| formula | symmetry | case | theory | remark | result |
|---|---|---|---|---|---|
| monoclinic Os₂ThO₆ | P2₁/m, #11 | - | r²SCAN | - | enthalpy of formation -1.98 eV atom⁻¹ |
| LaSeF | P63/mmc | - | HSE | - | net spin moment 0.00 μB/atom |
| cubic RhNiCo₆H₂ | Fm-3m, #225 | - | r²SCAN | - | mean atomic volume 9.3 Å3/atom |
| orthorhombic V₂SrB₆ | Immm, #71 | - | r²SCAN | - | net spin moment 0.00 μB/atom |
| tetragonal Cu₂ScLi₅ | P4/mmm, #123 | - | GGA-PBE | - | mean atomic volume 17.3 Å3/atom |
| monoclinic Mn₇SiO₁₆ | P2/c, #13 | - | r2SCAN+U | - | ρ_calc 5.17 g/cc; E_hull (compound itself excluded from the hull) 47 meV/atom |
| rhombohedral Mn₃K₂Br₂Cl₆ | R-3m, #166 | - | r2SCAN+U+rVV10 | the magnetic order is undecided | maximum atomic magnetic moment μ_max 4.50 μB; magnetic polarization J 0.00 T; energy advantage of parallel spin alignment over the best alternative arrangement 0.0 meV per magnetic atom |
| tetragonal ZnBaSb₂ | I4/mmm, #139 | - | r²SCAN | - | calculated electronic band gap 0.00 eV |
| rhombohedral W₃GdC₄ | R3m, #160 | - | r²SCAN | the magnetic order is undecided | maximum atomic magnetic moment μ_max 6.91 μB; magnetic polarization J 0.91 T; magnitude of the spin polarisation P at the Fermi energy 9 %; energy advantage of parallel spin alignment over the best alternative arrangement 0.0 meV per magnetic atom |
| monoclinic CrPdCl₆ | C2, #5 | - | r2SCAN+U | the magnetic order is undecided | net spin moment 0.25 μB/atom |
| orthorhombic SrRbAs | Pnma, #62 | - | r2SCAN+rVV10 | - | bulk modulus B_0 26 GPa |
| FeVF6 | P21/c | - | r2SCAN+U | - | ρ_calc 3.64 g/cc; E_hull (compound itself excluded from the hull) 1 meV/atom |
| orthorhombic barium germanate (BaGeO₃) | Cmc2₁, #36 | - | HSE | - | mean atomic volume 17.6 Å3/atom |
| hexagonal W₃Ti₂C₅ | P-6m2, #187 | no spin | r²SCAN | - | mean atomic volume 10.2 Å3/atom |
| Nb(BF4)F4 | Fmm2 | - | r²SCAN | - | mean atomic volume 14.5 Å3/atom |
| rhombohedral AlFeO₃ | R3c, #161 | - | r2SCAN+U | - | enthalpy of formation -2.52 eV atom⁻¹ |